Calculated properties

r2SCAN+U+rVV10 predicts that Co1 O6 Pt3 (Cmmm) has a mass density of 11.10 g/cm³ and a ΔE vs. competing phases of -25 meV atom⁻¹.
r2SCAN+rVV10 predicts that CoCd12As23 (P1) has a mass density of 5.85 g/cm³, a ΔE vs. competing phases of 89 meV atom⁻¹ and a cohesive energy per atom of 2.60 eV per atom.
r2SCAN gives Cd4 Hg1 O5 (R$\bar{3}$m) a mass density of 8.54 g/cm³, a ΔE vs. competing phases of 7 meV atom⁻¹ and a cohesive energy per atom of 2.98 eV per atom.
r2SCAN gives CoSi3P3 (P21) a mass density of 3.65 g/cm³, a ΔE vs. competing phases of -6 meV atom⁻¹ and a cohesive energy per atom of 4.45 eV per atom.
LDA gives Ta2CTe2 (P-3m1) a mass density of 11.18 g/cm³ and an electronic density of states at the Fermi level N(E$_F$) of 0.16 per eV per atom.
As measured, Li2O2 (P63/mmc) has a density of 2.297 g/cm³. r2SCAN predicts that hexagonal Li$_2$O$_2$ has a mass density of 2.39 g/cm³, a ΔE vs. competing phases of -38 meV atom⁻¹ and a cohesive energy per atom of 3.72 eV per atom.
r2SCAN+rVV10 predicts that Li3 Mg2 O6 Sb1 (C2/m) has a mass density of 4.24 g/cm³, a ΔE vs. competing phases of 10 meV atom⁻¹ and a cohesive energy per atom of 4.77 eV per atom.
r2SCAN gives Ge1 O4 Sn1 (I4$_1$md) a mass density of 6.60 g/cm³, a ΔE vs. competing phases of 50 meV atom⁻¹ and a cohesive energy per atom of 4.88 eV per atom.
In the lab, ZnTe (F-43m) shows a cohesive energy of 109 kcal/mol. In the lab, ZnTe (zincblende, F-43m) shows a density of 5.65 g/cm³ (300 K). r2SCAN+rVV10 gives wurtzite ZnTe (P6$_3$mc) a mass density of 5.68 g/cm³, a ΔE vs. competing phases of 6 meV atom⁻¹ and a cohesive energy per atom of 2.60 eV per atom.
r2SCAN+rVV10 gives Cd5Al2Te8 (I-4m2) a mass density of 5.44 g/cm³, a ΔE vs. competing phases of 15 meV atom⁻¹ and a cohesive energy per atom of 2.78 eV per atom.
r2SCAN+rVV10 gives Ag6 F12 Mg1 (R$\bar{3}$) a mass density of 5.69 g/cm³, a ΔE vs. competing phases of 32 meV atom⁻¹, a cohesive energy per atom of 3.32 eV per atom and an electronic density of states at the Fermi level N(E$_F$) of 0.35 per eV per atom.
r2SCAN predicts that Ti5TaC5 (C2/m) has a mass density of 6.45 g/cm³, a ΔE vs. competing phases of 26 meV atom⁻¹, a cohesive energy per atom of 7.25 eV per atom and an electronic density of states at the Fermi level N(E$_F$) of 0.34 per eV per atom.
r2SCAN predicts that C2 N1 Zr3 (Immm) has a mass density of 6.77 g/cm³, a cohesive energy per atom of 7.55 eV per atom and an electronic density of states at the Fermi level N(E$_F$) of 0.198 per eV per atom.
Measurements on Ag2ZnSnS4 (pirquitasite, I-4) find a density of 4.822 g/cm³ (X-ray density, natural mineral). r2SCAN predicts that stannite-type Ag$_2$ZnSnS$_4$ has a mass density of 4.78 g/cm³, a ΔE vs. competing phases of 20 meV atom⁻¹ and a cohesive energy per atom of 3.25 eV per atom.
Experiment gives Al4 O8 Si1 (2:1 mullite, Pbam) a density of 3.125 g/cm³ (298 K, X-ray diffraction). PBEsol predicts that Al4 O8 Si1 (C2/m) has a mass density of 3.52 g/cm³ and a ΔE vs. competing phases of 53 meV atom⁻¹.
r2SCAN+rVV10 gives CdAlSbSe (Pca21) a mass density of 4.96 g/cm³, a ΔE vs. competing phases of 12 meV atom⁻¹ and a cohesive energy per atom of 3.13 eV per atom.
r2SCAN predicts that Al1 Sr1 Zn1 (C2/m) has a mass density of 4.08 g/cm³, a ΔE vs. competing phases of 15 meV atom⁻¹, a cohesive energy per atom of 2.56 eV per atom and an electronic density of states at the Fermi level N(E$_F$) of 0.53 per eV per atom.
r2SCAN+rVV10 predicts that GaPSe2S2 (P222) has a mass density of 3.34 g/cm³, a ΔE vs. competing phases of 54 meV atom⁻¹ and a cohesive energy per atom of 3.40 eV per atom.
Measurements on Cr1 K3 O8 (I-42m) find a density of 2.89 g/cm³ (tetragonal). r2SCAN gives Cr1 K3 O8 (I$\bar{4}$2m) a mass density of 2.92 g/cm³, a ΔE vs. competing phases of 220 meV atom⁻¹ and a cohesive energy per atom of 3.67 eV per atom.
Experiment gives Mo (Im-3m) a cohesive energy of 157 kcal/mol, or 6.81 eV per atom (300 K). Experiment gives Mo (bcc, Im-3m) a density of 10300 kg/m³. r2SCAN+rVV10 predicts that A15 Mo has a mass density of 10.10 g/cm³, a cohesive energy per atom of 5.89 eV per atom and an electronic density of states at the Fermi level N(E$_F$) of 0.514 per eV per atom.
Experiment gives RuO2 (P42/mnm) a density of 6970 kg/m³ (tetragonal, 298 K) and a cohesive energy of 5.02 eV per atom (heats of formation). r2SCAN gives RuO2 (P42/mnm) a mass density of 7.03 g/cm³, a cohesive energy per atom of 5.19 eV per atom and an electronic density of states at the Fermi level N(E$_F$) of 0.38 per eV per atom.
r2SCAN predicts that Tm2Cu2Hg (P4/mbm) has a mass density of 11.28 g/cm³, a ΔE vs. competing phases of 14 meV atom⁻¹ and an electronic density of states at the Fermi level N(E$_F$) of 0.74 per eV per atom.
r2SCAN predicts that B3 Mo1 Nb1 (Cmcm) has a mass density of 7.61 g/cm³, a ΔE vs. competing phases of -6 meV atom⁻¹, a cohesive energy per atom of 6.80 eV per atom and an electronic density of states at the Fermi level N(E$_F$) of 0.33 per eV per atom.
r2SCAN+rVV10 predicts that Cu8Cd4Sn3TaTe8Se8 (Imm2) has a mass density of 6.13 g/cm³, a ΔE vs. competing phases of 106 meV atom⁻¹ and a cohesive energy per atom of 3.39 eV per atom.